Q: What does PBE give for the hexagonal ordered Ta0.5Nb0.5C (11-20) surface in #187 (thickness t = 9.3 Å)?
A: The mean distance to the nearest neighbour is 2.096 Å, the distance between the film's outermost nuclei is 7.934 Å and the shortest distance between two atoms is 2.031 Å.

Task: estimate the PBE result for a thin film exposing the (001) face of NiSi (about 11 Å thick, with aluminum in place of the outermost silicon).
Answer: mean distance to the nearest neighbour 2.283 Å, height between the outermost atoms 10.08 Å and distance from a replaced site to the nearest atom of the rest of the film 2.335 Å